DFT results

r2SCAN meta-GGA predicts that a neutral O vacancy in LaIr2O6 (P-31m) (27-atom cell) has a mean density of states in a window of roughly ±0.4 eV centred on E_F of 0.482 states/eV per atom, a spin polarization near E_F of -36.44 %, a net magnetic moment of the simulation cell (spin only) of 8.939 μ_B and a largest atomic spin magnetic moment of 0.744 μ_B.
DFT (PBEsol) gives hexagonal PdSrSb (No. 194) a mean density of states in a window of roughly ±0.4 eV centred on E_F of 0.695 states/eV per atom, an arithmetic mean of the Voigt and Reuss shear moduli of 25.30 GPa, a VRH-averaged elastic modulus E of 66.67 GPa, a C11 of 127.5 GPa, a C12 of 81.86 GPa and a C13 of 31.62 GPa.
HSE06 hybrid DFT gives a Zr dopant on a Ta site (next to 3 Mo and 11 Ta) in rhombohedral MoTa6 (No. 166) (1/24 substitution) a mean density of states in a window of roughly ±0.4 eV centred on E_F of 0.930 states/eV per atom.
DFT (PBEsol) predicts that a W dopant on a Mo site in hexagonal MoZrHfN3 (No. 186) (1/8 substitution) has a mean density of states in a window of roughly ±0.4 eV centred on E_F of 0.444 states/eV per atom.
DFT-LDA predicts that Re8CrFeSi6 (I-42m) has a mean density of states in a window of roughly ±0.4 eV centred on E_F of 0.773 states/eV per atom, a spin polarization near E_F of 4.41 % and a largest atomic spin magnetic moment of 1.172 μ_B.
r2SCAN meta-GGA gives orthorhombic VTiGe (No. 62) a mean density of states in a window of roughly ±0.4 eV centred on E_F of 0.613 states/eV per atom.
rev-vdW-DF2 gives a neutral Se monovacancy (site 6 of 7) in rhombohedral MoTa4S3Se7 (No. 160) (45-atom simulation cell) a mean density of states in a window of roughly ±0.4 eV centred on E_F of 0.516 states/eV per atom.
DFT (PBEsol) predicts that a neutral Ga vacancy in BaIr2GaSn (P4/nmm) (30-atom cell) has a mean density of states in a window of roughly ±0.4 eV centred on E_F of 0.437 states/eV per atom.
DFT (PBEsol) gives cubic Bi4U3Y (No. 221) a mean density of states in a window of roughly ±0.4 eV centred on E_F of 2.732 states/eV per atom, a spin polarization near E_F of 87.00 %, a largest atomic spin magnetic moment of 2.381 μ_B and a ΔE_mix vs. Fm-3m UBi and Fm-3m YBi of 7.505 meV/atom.
r2SCAN+SOC gives a neutral Ti monovacancy (7-fold site) in monoclinic NiTi4Zr3Si8 (No. 6) (32-atom simulation cell) a mean density of states in a window of roughly ±0.4 eV centred on E_F of 0.493 states/eV per atom.
rVV10 predicts that triclinic SnTaZrTe6 (No. 1) has a mean density of states in a window of roughly ±0.4 eV centred on E_F of 0.471 states/eV per atom.
SG4 predicts that a Si dopant on a C site (next to 2 Nb, 3 Ta and 1 Ti) in triclinic TiNb2Ta3C6 (No. 2) (1/12 substitution) has a mean density of states in a window of roughly ±0.4 eV centred on E_F of 0.340 states/eV per atom.